Computed values

With PET-MAD, we obtain for MoVC (#156) (temperature: 1600) a maximum minus minimum axial CTE (300–1600 K, uMLIP MD) of 3.6 ppm/°C.
With PET-MAD, we obtain for Nb14S5 (#62) (temperature: 1600) a maximum minus minimum axial CTE (300–1600 K, uMLIP MD) of 5.1 ppm/°C.
Calculations on Y4GeTe3 (#65) (temperature: 1600) with PET-MAD yield a maximum minus minimum axial CTE (300–1600 K, uMLIP MD) of 3.1 ppm/°C.
Calculations on Ni4LaSi (#65) (temperature: 1600) with PET-MAD yield a maximum minus minimum axial CTE (300–1600 K, uMLIP MD) of 11.3 ppm/°C.